non-crystalline Ga₂O₃, O atom (neighbours Ga at 1.90 Å (which has 4 O), Ga at 1.93 Å (4 O), Ga at 1.99 Å (4 O); 2.31 Å from the defect) at an O vacancy holding one H (charge +1; as H on metal; the missing O was bonded to 3 Ga; nearest metals Ga at 1.7 Å, Ga at 2.0 Å, Ga at 2.0 Å, Ga at 2.9 Å and Ga at 3.1 Å) by r²SCAN (remark: not checked against measurements; a learned potential made the glass; without the cell's charged background, about 0.2 eV higher per unit of positive charge; with the core hole its sign may differ) => O 1s binding energy shift without final-state effects, relative to the O average in the defect-free film 1.48 eV, defect-induced initial-state shift in the O 1s binding energy of the same atom 0.91 eV
O-site Cl in amorphous Ga-Zn mixed oxide ([Ga]:[Zn] = 2:1), charge +1, as a chloride ion, with Cl bonded to Ga at 2.27 Å, Zn at 2.36 Å, Ga at 2.57 Å, Zn at 2.83 Å by r²SCAN (remark: a learned potential made the glass) => harmonic wavenumber of the highest localised defect vibration (host immobilised) 332 1/cm, atoms-in-molecules (AIM) charge on that chlorine atom -0.64 e
Si(CH₃)(OH)₂–OSi(OH)₃ + HF (aqueous Si–O cleavage, low-k organosilicate cluster model), associative pathway, 3 additional explicit waters, etchant concentration 1 mol/L by PBE0-D3(BJ)/SMD//B3LYP-D4 (remark: this method missed its lab check) => activation free energy at 25 °C (largest rise from the reactants or any earlier minimum) 71.7 kJ mol⁻¹, log10 of the pseudo-first-order Eyring rate constant per bond in s⁻¹ at 25 °C and 1 mol/L etchant 0.2
substrate-free TiO₂ film (tetragonal rutile, P42/mnm) with (100) orientation and 2 layers of cations, no adsorbates by r²SCAN+rVV10 (remark: this method missed its lab check; the film left that phase as it relaxed, and what it became depends on the search) => bulk-referenced out-of-plane strain between cation planes 1 and 2 (labeled from the surface, two-face average) -13.6 %
reaction Ir(acac)3* + O* → Ir(CH3C(O)CC(CH3)O)(acac)2* + OH* on Ir(111) precovered with 5.0 O per nm², 1.61 nm² cell, acac: acetylacetonate by harmonic transition-state theory on RPBE//rev-vdW-DF2 (remark: the barrier may be too high, as the path starts above the reactants' lowest state; may be too fast, as any rise to the separated fragments isn't counted) => log10 of the forward rate constant in s⁻¹ at 200 °C, per site at unit coverages 9.5, log10 of the forward rate constant in s⁻¹ at 300 °C, per site at unit coverages 10.2, log10 of the forward rate constant in s⁻¹ at 400 °C, per site at unit coverages 10.8
tetragonal-phase HfO₂ with space group P42/nmc, polar-phase (101) in-plane lattice, ε∥ = +1%, this phase in its lowest-energy epitaxial orientation by r²SCAN+rVV10 (remark: this method missed its lab check; functionals disagree widely) => tr(ε^S)/3 (static, relative) 80.3, out-of-plane static permittivity at fixed strain, fourfold axis about 45° from the film normal 62.7, lowest principal static κ at fixed strain 16.6, intermediate principal component of the static permittivity tensor (clamped) 106.3, largest principal static relative permittivity ε^S 118.0
SiH₃F(ads) → SiH₂F(ads) + H(ads) on Si-terminated tetragonal MoSi₂(112) by rev-vdW-DF2 (remark: this method missed its lab check) => intrinsic activation energy of the surface step, from the adsorbed reactant 0.30 eV, transition-state energy referenced to the vapor-phase reactant 0.02 eV
amorphous In-Zn oxide (In:Zn = 1:1), In atom (with a share of the trapped electrons; neighbours O at 2.07, 2.22, 2.23 and 2.27 Å; nearest metal Zn at 2.80 Å; 3.29 Å from the defect) at interstitial H (charge -1; as a hydroxyl; nearest metals In at 2.6 Å, In at 2.7 Å, In at 2.7 Å, Zn at 2.9 Å and Zn at 3.1 Å) by r²SCAN (remark: such values missed their lab check, which had only other elements; a learned potential made the glass; metals trap two of the electrons, and in HSE06 such forms are almost never as stable as charge +1; includes a lasting rearrangement of the glass) => C_Q(¹¹⁵In) -125 MHz, EFG asymmetry parameter η 0.37
CoSi₂(111) (bare, Si-Co-Si termination), surface Si atom (bonded to 3 Co and 3 Si, and to In of the adsorbate; level with the adsorbate-free surface's top heavy atom) beside intact adsorbed InCl3, θ = 0.91 nm⁻² by r²SCAN ΔSCF on r²SCAN+rVV10 geometries (remark: its lab check passed, but had no case like this; at best metastable, as a reacted form is lower) => Si 2p3/2 core-level binding energy relative to EF (calibrated against one experimental peak) 98.77 eV, ΔEB(Si 2p3/2) relative to the substrate line -0.62 eV, initial-state contribution to the Si 2p3/2 core-level shift relative to the substrate peak -0.38 eV, Si 2p3/2 final-state shift vs. the substrate line -0.24 eV
I2 adsorbed on Si-terminated MnP-type RhSi(011) (axes b < a < c) by r²SCAN+rVV10//rev-vdW-DF2 (remark: the same calculation in rev-vdW-DF2 missed its lab check on binding energies; some starts fell apart, so it may be short-lived) => free energy of adsorption with harmonic vibrational contributions at 200 °C and 10 Pa -0.09 eV, free energy of adsorption with harmonic vibrational contributions at 300 °C and 10 Pa 0.15 eV, free energy of adsorption with harmonic vibrational contributions at 400 °C and 10 Pa 0.37 eV
gas-phase fragmentation [Co(CO)(NO)(OH₂)]⁺ → [Co(CO)(OH₂)]⁺ + NO by ωB97M-V//ωB97X-D3(BJ) (remark: not checked against measurements; unsure, as CCSD(T) disagrees; spin-contaminated) => dissociation energy D_0 0.87 eV
reaction intermediate for Ge–Sn bond cleavage by F⁻ in GeH₃-SnH₃ (GeSn cluster model) in aqueous solution, 3 further explicit waters, etchant at 1 mol/L, direct path with no adduct; at this point: with the bond broken and a new group on the center by ωB97M-V/SMD//B3LYP-D4 => IAO partial charge of the central Ge 0.86 e, charge of the departing Sn atom in the intrinsic atomic orbital basis -0.20 e
ZB Al₀.₈₃Sc₀.₁₇N containing 16.7% yttrium (cation basis), fully relaxed, single Al₃₂Sc₈Y₈N₄₈ SQS by HSE06 on r²SCAN+rVV10 geometries (remark: not checked against measurements) => energy relative to the wurtzite-type (B4) structure 112.8 meV per formula unit
gas-phase DEA reaction InH₃ + e⁻ → InH₂ + H⁻ by B2GP-PLYP-D3(BJ)//ωB97X-D3(BJ) (remark: not checked against measurements) => Eth (thermochemical, 0 K) 2.44 eV
aqueous-phase deprotonation reaction C₄H₁₄N₃⁺ → C₄H₁₃N₃ + H⁺, ligand, in any protonation state: diethylenetriamine by r²SCAN-D4/SMD//B3LYP-D4 with 12 explicit outer waters (remark: the method's mean absolute error on like measurements is 2.0 log units) => negative base-10 logarithm of the acid dissociation constant at 25 °C 7.5
glassy SiO₂, one Kr atom, lowest-energy site in one cell, centered 3.09 Å from the nearest atom of the pristine glass, shortest contact Kr–O 3.16 Å by PBE0-D3(BJ) on r²SCAN+rVV10 geometries (remark: not checked against measurements; a learned potential made the glass) => E_sol (vs. free gas, < 0 if bound) -0.23 eV